Calculated properties

When AuAgMg2Ba in I4mm is calculated with r²SCAN, the ε_1 at 633 nm is -12 and the absorptive part ε_2 of the complex permittivity for 633 nm light is 11. When PdSr2Ba in Cmcm is calculated with r²SCAN+rVV10, the ε_1 at 633 nm is -5.9 and the absorptive part ε_2 of the complex permittivity for 633 nm light is 9.2. We ran r²SCAN on AuPt3La2Ge4 in P-4m2 and found that its ε_1 at 633 nm is 0.36 and its absorptive part ε_2 of the complex permittivity for 633 nm light is 14. We ran r²SCAN on In5Ir2La in Immm and found that its ε_1 at 633 nm is 0.53 and its absorptive part ε_2 of the complex permittivity for 633 nm light is 18. We ran r²SCAN on Ca4AuAl in P21/m and found that its ε_1 at 633 nm is -8.8 and its absorptive part ε_2 of the complex permittivity for 633 nm light is 11. We ran r²SCAN on Cu3PtLa2Ge4 in P-4m2 and found that its ε_1 at 633 nm is 0.45 and its absorptive part ε_2 of the complex permittivity for 633 nm light is 16. We ran r²SCAN on Al2IrCr in Fm-3m and found that its ε_1 at 633 nm is 5.0 and its absorptive part ε_2 of the complex permittivity for 633 nm light is 12. When Nb6RhPd in Pm-3 is calculated with r²SCAN, the ε_1 at 633 nm is -7.0 and the absorptive part ε_2 of the complex permittivity for 633 nm light is 36. When Cu2Y in P6/mmm is calculated with r²SCAN, the ε_1 at 633 nm is -14 and the absorptive part ε_2 of the complex permittivity for 633 nm light is 8.1. When Pt4Mg7Y3 in C2/m is calculated with r²SCAN, the ε_1 at 633 nm is -11 and the absorptive part ε_2 of the complex permittivity for 633 nm light is 15. We ran r²SCAN on Sn6V6Nb in P6/mmm and found that its ε_1 at 633 nm is 4.9 and its absorptive part ε_2 of the complex permittivity for 633 nm light is 21. When Hg2Ag2I3 in C2/m is calculated with r²SCAN+rVV10, the ε_1 at 633 nm is 4.7 and the absorptive part ε_2 of the complex permittivity for 633 nm light is 2.7. We ran r²SCAN on LuBa2O4 in I4/mmm and found that its ε_1 at 633 nm is -1.0 and its absorptive part ε_2 of the complex permittivity for 633 nm light is 0.68. We ran r²SCAN on AuNiFe2 in P4/mmm and found that its ε_1 at 633 nm is -8.3 and its absorptive part ε_2 of the complex permittivity for 633 nm light is 20. We ran r²SCAN on Sr2LaPd4Ge4 in Immm and found that its ε_1 at 633 nm is -5.3 and its absorptive part ε_2 of the complex permittivity for 633 nm light is 11. We ran r²SCAN on SnPd2Se3 in P-3m1 and found that its ε_1 at 633 nm is 0.01 and its absorptive part ε_2 of the complex permittivity for 633 nm light is 26.